Simulation summary

PBEsol on r2SCAN geometries gives the recoil ejection of SiH from the surface of Si(111) with a monolayer of H in on-top sites (one per top-layer Si) (recoil group: whole SiH, direction: outward normal, Si-Si bonds to surface: 3, depth of group's Si below highest atom: 1.50 Å, cell: 1.15 nm², temperature: 0 K) (remark: the same calculation in r2SCAN missed its lab check on differences between elements' cohesive energies) an energy cost of removing a neutral SiH group with both fragment and surface held rigid of 6.85 eV. r2SCAN+rVV10 on r2SCAN geometries predicts that the recoil ejection of N from the surface of rearranged form of bare β-Si3N4(0001) (kick 50° from the outward normal at a random open azimuth to the N atom, which has 2 N-Si bonds to the surface and is outermost, 1.50 nm² cell at 0 K) (remark: not checked against measurements) has an unrelaxed binding energy of N (cost of removal as a neutral atom, all atoms fixed) of 7.54 eV. DFT-r2SCAN predicts that the recoil ejection of O from the surface of (100) face of NiO with no adsorbed species (primary knock-on atom O in the topmost position, 5 O–Ni bonds to the slab, directed along the normal toward vacuum, 1.38 nm² cell, 0 K) (remark: not checked against measurements) has an unrelaxed binding energy of O (cost of removal as a neutral atom, all atoms fixed) of 6.92 eV. r2SCAN+rVV10 on r2SCAN geometries gives the recoil ejection of GeH2 from the surface of H-terminated Si$_{0.5}$Ge$_{0.5}$(100)-(2×1) (one H per dimer atom) after addition of 1.6 HCl per nm² (kick along the outward normal to the group GeH2 as a whole, which has 1 Ge-Ge and 1 Ge-Si bonds to the surface and whose Ge lies 1.82 Å below the highest atom, 1.22 nm² cell at 0 K) (remark: not checked against measurements) an energy cost of removing a neutral GeH$_2$ group with both fragment and surface held rigid of 4.58 eV. r2SCAN+rVV10 on r2SCAN geometries gives the recoil ejection of As from the surface of (110) face of GaAs with no adsorbed species (kick 25° from the outward normal at a random open azimuth to the As atom, which has 3 As-Ga bonds to the surface and is outermost, 1.35 nm² cell at 0 K) (remark: not checked against measurements) an unrelaxed binding energy of As (cost of removal as a neutral atom, all atoms fixed) of 5.92 eV. HSE06 on r2SCAN geometries predicts that the recoil ejection of H from the surface of α-quartz SiO2(10-10) with 7.6 vicinal silanols per nm² (kick along the outward normal to the H atom, which has 1 H-O bond to the surface and is outermost, 1.31 nm² cell at 0 K) (remark: not checked against measurements) has an unrelaxed binding energy of H (cost of removal as a neutral atom, all atoms fixed) of 5.82 eV. RPBE on r2SCAN geometries predicts that the recoil ejection of OH from the surface of hydroxylated α-Al2O3(0001), with 15.3 bridging OH per nm² (whole OH group kicked along the outward surface normal, 2 O–Al bonds to the surface, group's O atom 0.86 Å below the topmost atom, 1.37 nm² cell, 0 K) (remark: not checked against measurements) has an energy cost of removing a neutral OH group with both fragment and surface held rigid of 5.89 eV. PBEsol on r2SCAN geometries predicts that the recoil ejection of Al from the surface of (10-10) face of AlN with no adsorbed species (momentum imparted along the outward normal to Al lying 0.21 Å below the uppermost atom and held to the surface by 3 Al-N bonds, 0.93 nm² surface cell at 0 K) (remark: not checked against measurements) has an unrelaxed binding energy of Al (cost of removal as a neutral atom, all atoms fixed) of 11.94 eV. r2SCAN+rVV10 on r2SCAN geometries gives the recoil ejection of O from the surface of bare monoclinic ZrO2(-111) (kick along the outward normal to the O atom, which has 2 O-Zr bonds to the surface and is outermost, 1.33 nm² cell at 0 K) (remark: not checked against measurements) an unrelaxed binding energy of O (cost of removal as a neutral atom, all atoms fixed) of 9.51 eV. RPBE on r2SCAN geometries gives the recoil ejection of F from the surface of clean Cu(111) + 4.6 F/nm² (primary knock-on atom F in the topmost position, 3 F–Cu bonds to the slab, directed along the normal toward vacuum, 0.66 nm² cell, 0 K) (remark: the same calculation in r2SCAN missed its lab check on differences between elements' cohesive energies) an unrelaxed binding energy of F (cost of removal as a neutral atom, all atoms fixed) of 3.59 eV. HSE06 on r2SCAN geometries predicts that the recoil ejection of Cl from the surface of chlorinated monoclinic HfO2(-111), with 2.3 terminal Cl and 6.9 bridging Cl per nm² (momentum imparted along the outward normal to Cl lying 0.69 Å below the uppermost atom and held to the surface by 2 Cl-Hf bonds, 1.31 nm² surface cell at 0 K) (remark: not checked against measurements) has an unrelaxed binding energy of Cl (cost of removal as a neutral atom, all atoms fixed) of 5.22 eV. PBEsol on r2SCAN geometries gives the recoil ejection of O from the surface of rearranged form of bare β-Ga2O3(010) (primary knock-on atom O in the topmost position, 2 O–Ga bonds to the slab, directed along the normal toward vacuum, 1.37 nm² cell, 0 K) (remark: not checked against measurements) an unrelaxed binding energy of O (cost of removal as a neutral atom, all atoms fixed) of 6.65 eV. DFT-r2SCAN gives the recoil ejection of Ge(SH) from the surface of Ge(100)-(2×1), with one SH and one H on each dimer, and every SH on the same side of the row (recoil group: whole Ge(SH), direction: outward normal, Ge-Ge bonds to surface: 3, depth of group's Ge below highest atom: 2.38 Å, cell: 1.28 nm², temperature: 0 K) (remark: this method missed its lab check on differences between elements' cohesive energies) an energy cost of removing a neutral Ge(SH) group with both fragment and surface held rigid of 5.00 eV. r2SCAN+rVV10 on r2SCAN geometries gives the recoil ejection of Al from the surface of (110) face of RuAl with no adsorbed species (kick along the outward normal to the Al atom, which has 6 Al-Ru and 4 Al-Al bonds to the surface and lies 0.01 Å below the highest atom, 1.00 nm² cell at 0 K) (remark: not checked against measurements; r2SCAN probably overstates the slab's magnetism) an unrelaxed binding energy of Al (cost of removal as a neutral atom, all atoms fixed) of 7.36 eV. PBEsol on r2SCAN geometries predicts that the recoil ejection of TiO from the surface of initially bare TiN(100), then modified (added O: 2.8 per nm²) (kick along the outward normal to the group TiO as a whole, which has 5 Ti-N bonds to the surface and whose Ti lies 1.65 Å below the highest atom, 0.71 nm² cell at 0 K) (remark: not checked against measurements) has an energy cost of removing a neutral TiO group with both fragment and surface held rigid of 7.95 eV. r2SCAN+rVV10 on r2SCAN geometries gives the recoil ejection of OH from the surface of amorphous Si2N2O with 1.7 NH2, 3.4 OH and 3.4 NH per nm² (entire OH fragment knocked perpendicularly away from the surface, initially held by 1 O–Si bond with its O atom 1.02 Å lower than the highest atom, lateral cell area 1.18 nm², 0 K) (remark: not checked against measurements; a learned potential made the glass) an energy cost of removing a neutral OH group with both fragment and surface held rigid of 6.08 eV.